| Crystal | Space group | Theory | Remark | Magnetic moment [μB per atom] |
|---|---|---|---|---|
| GaBaF | Cmcm, #63 | r2SCAN meta-GGA | - | 0.00 |
| ReP3 | Pnma, #62 | r2SCAN meta-GGA | - | 0.00 |
| Ti2CsAs2H | P4/mmm, #123 | GGA-PBEsol | - | 0.00 |
| ZrTl2F6 | P-3m1, #164 | r2SCAN+rVV10 | - | 0.00 |
| beta-NiZn | Pm-3m | r2SCAN meta-GGA | the magnetic order is undecided | 0.10 |
| Li2ZnO2 | P42/nmc | r2SCAN+D4 | - | 0.00 |
| CaSeBr | P2_1/c, #14 | vdW-DF-cx | - | 0.00 |
| MoMgBa2N4 | P2_1, #4 | r2SCAN meta-GGA | - | 0.00 |
| Sc2RhZn3 | R-3m | r2SCAN meta-GGA | - | 0.00 |
| Li2CeP2 | P-3m1 | r2SCAN meta-GGA | - | 0.00 |
| cubic KSF | Fm-3m, #225 | vdW-DF-cx | - | 0.00 |
| Zn2CaLi2As2 | R-3m, #166 | r2SCAN meta-GGA | - | 0.00 |
| SnGa3Sr | I4mm, #107 | r2SCAN meta-GGA | - | 0.00 |
| YbB2C2 | P4/mbm, #127 | r2SCAN meta-GGA | the magnetic order is undecided | 0.07 |
| Al5Rh | I4/mcm, #140 | r2SCAN meta-GGA | - | 0.00 |
| KGe2Br5 | I4/mcm, #140 | r2SCAN+rVV10 | - | 0.00 |
| TiUK2O6 | Fm-3m, #225 | r2SCAN meta-GGA | - | 0.00 |
| ThAsTe2 | Cmcm | r2SCAN+rVV10 | - | 0.00 |
| RbFeS2 | C2/c | r2SCAN+rVV10 | - | 0.00 |
| ScPt2Al | Fm-3m | r2SCAN meta-GGA | - | 0.00 |
| Ag2AlIO6 | R3 | r2SCAN meta-GGA | - | 0.00 |
| InRhNbLi | F-43m, #216 | r2SCAN meta-GGA | - | 0.00 |
| Ti3Fe4Ru2Si3 | I4/mmm | r2SCAN meta-GGA | - | 0.00 |
| BiLi2Se2Br | P-3m1, #164 | r2SCAN meta-GGA | - | 0.00 |